## a bilayer of α-In2Se3 (fourfold side down) in AbBcA CaAbC stacking, sites lettered from the bottom, anions in capitals
r2SCAN+rVV10 results
remark: not checked against measurements; rough, as the gap is nearly or fully closed; a layer's own planes slip at some shifts, so it may keep its form only by symmetry
valence-band maximum (VBM) aligned to the vacuum above the slab (at a fraction 0.30 of the Γ→M line): -6.706 eV
layer 1 character of the valence-band maximum (bottom layer = 1): 0.00 %
layer 2 character of the valence-band maximum (bottom layer = 1): 100 %
conduction band edge at Γ with respect to the vacuum level above the slab: -6.639 eV
wavefunction weight on layer 1 from the bottom at the conduction band edge Ec: 92 %
wavefunction weight on layer 2 from the bottom at the conduction band edge Ec: 8 %

## SiCl2OH* dissociation to SiClOH* + Cl* over the hexagonal MoSi2(10-11) surface with Si termination
RPBE//rev-vdW-DF2 results
activation energy from the adsorbed reactant: 0.47 eV

## CH2CNC on the (0001) surface of ruthenium precovered with 3.9 nitrogen atoms per nm², 1.02 nm² cell
optB88-vdW//rev-vdW-DF2 results
remark: the same calculation in rev-vdW-DF2 missed its lab check on clean surfaces; the layer rearranges into a higher form than its reference, and a lower one may exist; the search may have missed a lower arrangement of the layer
formation energy taking CH4(g), NH3(g) and H2(g) as reference states: 4.46 eV
change in adsorption energy relative to the clean surface (positive = weaker binding): 0.63 eV

## interstitial H in amorphous In-Ga-Zn-O with an In:Ga:Zn atomic ratio of 4:1:1, 174-atom sample no. 2, Fermi level at the conduction band minimum, against ½H2
HSE06 (relaxed in HSE06) results
remark: a learned potential made the glass; not checked against measurements; includes a lasting rearrangement of the glass
most-stable-site formation energy (charge -1, OH plus two adjacent trapped electrons): 0.28 eV

## [Zn(C2HO4)(H2O)4]⁺(aq), octahedral, singlet, ligand bound by 2 carboxyl O, protonated at carboxyl O; ligand, in any protonation state: oxalate
ωB97M-V/SMD//B3LYP-D4 with 12 explicit outer waters results
total IAO charge on the outer water molecules: 0.44 e

## amorphous Si3N4 with 4.3 F and 4.3 NH per nm², etch step (*N)2SiF2 + HF(g) + H2O(g) → (*N)SiF3 + *NH + H2O(g) (HF breaking the Si-N back bond, with H2O as the proton's relay; once the site has reacted with 1 HF), at the Si that starts bonded to F at 1.58, F at 1.58, N at 1.72 and N at 1.74 Å, whose 1.72 Å bond breaks, 1.16 nm² cell
rev-vdW-DF2//r2SCAN+rVV10 results
remark: not checked against measurements; a better way to the gas may need less; its edge-sharing tetrahedra may be unusually reactive; one patch of a glass that a learned potential made; one site of one small amorphous model; the surface is metastable, as it has a lower form
E_des of the gaseous product: 0.46 eV

## CHF3 adsorbed on bare Ge(100), with buckled dimers (p(2×2)), coverage 0.78 per nm², intact
r2SCAN+rVV10 results
remark: this method missed its lab check
electronic adsorption energy ΔE_ads, exothermic negative: -0.27 eV

## bare Mo(110) surface, ordered monolayer of the amine C18H39N (R-NH2 → RNH2*, R = octadecyl), 4.09 molecules per nm², 2 per cell
rev-vdW-DF2 results
remark: not checked against measurements
reaction energy per molecule relative to the uncoated surface and gas-phase molecules (negative = favorable): -2.53 eV
area-normalized reaction energy with respect to the uncoated substrate and the vapor (negative values favorable): -10.3 eV/nm²
work function of the unfunctionalized surface: 4.83 eV